Simulation summary

Within r²SCAN+rVV10, acetylacetone (enol) adsorbed on bare bixbyite In2O3(111) (coverage 0.56 per nm², intact) (remark: at best metastable, as a reacted form is lower in r2SCAN+rVV10) is found to have a deformation energy of the surface of 1.08 eV, a deformation energy of the adsorbate of 2.31 eV, an interaction energy of the deformed adsorbate and surface of -5.22 eV and a nonlocal dispersion term of the adsorption energy of -0.54 eV.

Within r²SCAN+rVV10, a zero-bias junction of w-AlN(0001) with Ti-terminated TiN(111) on both sides (12 cation planes thick, rock-salt TiN strained to fit the film, abrupt single-domain model) (remark: the same calculation in HSE06 missed its lab check; sensitive to spin) is found to have an electron barrier (interface that the polarization points away from) of 2.11 eV, an electron barrier (interface that the polarization points toward) of 2.49 eV, a hole barrier (interface that the polarization points away from) of 2.82 eV and a hole barrier (interface that the polarization points toward) of 2.45 eV.

An O atom (bonded to 1 Ga and 2 Zn; 3.48 Å from the defect) at interstitial H (charge -1; as a hydroxyl; nearest metals Zn at 2.4 Å, Zn at 2.5 Å, In at 2.7 Å, In at 2.8 Å and Ga at 3.2 Å) in amorphous InGaZnO4 (cooled at 270 K/ps) was studied in r²SCAN (remark: such values missed their lab check; a learned potential made the glass; metals trap two of the electrons, and in HSE06 such forms are almost never as stable as charge +1), where its quadrupole coupling C_Q of ¹⁷O equals 4.79 MHz and its field-gradient asymmetry η equals 0.54.

A neutral Pb atom on Si's site in (001)-oriented silicon with a chemisorbed hydrogen adlayer (2×1 reconstruction) (2.36 nm² cell) was studied in r²SCAN+rVV10 (remark: its k-points omit Γ, so the gap may be too wide), where its highest occupied level of the slab (with Pb in the sixth atomic layer, relative to vacuum) equals -5.00 eV, its lowest unoccupied level of the slab (with Pb in the sixth atomic layer, relative to vacuum) equals -3.66 eV, its highest occupied level of the slab (with Pb in the ninth atomic layer, relative to vacuum) equals -5.00 eV and its lowest unoccupied level of the slab (with Pb in the ninth atomic layer, relative to vacuum) equals -3.66 eV.

A Hf atom (in C12H15HfO; bonded to O and 10 C, and to O of the surface) of the adsorbed product of the step O-Hf(MeCp)2(OMe)* + H2O + H2O → O-Hf(MeCp)2(OH)* + MeOH + H2O (earlier: Hf(MeCp)2Me(OMe) binds at O-H and loses Me as CH4) on α-cristobalite SiO2(101) slab with single (Q3) silanols at a coverage of 4.9 nm⁻² (coverage 0.61 per nm²) was studied in PBEsol ΔSCF on r²SCAN+rVV10 geometries (remark: not checked against measurements; the product may have lower forms; less sure for a transition metal in a compound), where its core-level Hf 4f7/2 binding-energy shift (relative to Hf bonded to O and 11 C in gaseous Hf(MeCp)2Me(OMe)) equals 1.05 eV.

Within HSE06-D3(BJ)//r²SCAN+rVV10, the reaction N-H* + Hf(NMe2)4 → N-Hf(NMe2)3* + HNMe2 (Hf(NMe2)4 = tetrakis(dimethylamido)hafnium) at a full inhibitor layer of trichloro(propyl)silane (bound by Si(nPr)Cl3 + H* → SiC3H7Cl2* + HCl; 2.6 per nm²) on amorphous Si3N4, surface groups: 4.3 NH2/nm² + 4.3 NH/nm² (1.16 nm² cell) (remark: not checked against measurements; its edge-sharing tetrahedra may be unusually reactive; one patch of a glass that a learned potential made; the slab has a lower form) is found to have a reaction energy (from the separated reactants to the adsorbed products) of 1.19 eV.

In incorporated at one Si lattice site in the surface plane of CoSi(100) with mixed Co–Si termination was studied in BEEF-vdW on rescaled rev-vdW-DF2 geometries (remark: the same calculation in rev-vdW-DF2 missed its lab check on pure metals; the clean slab may be magnetic), where its substitution energy (In taken from gaseous InH3 minus 3/2 H2, Si returned to solid Si) equals -1.32 eV.

A surface Mo atom (bonded to O and 10 Mo, and to N of the adsorbate; 1.0 Å below the adsorbate-free surface's top heavy atom) beside intact adsorbed HNMe2 on Mo(110) with one threefold-site O atom per two top-layer Mo atoms (2×1 periodicity) (coverage 0.89 per nm²) was studied in r²SCAN on r²SCAN+rVV10 geometries, where its Bader charge of Mo (ground state) equals 0.56 e and its Bader charge of Mo (with the core hole, counting its charge) equals 0.12 e.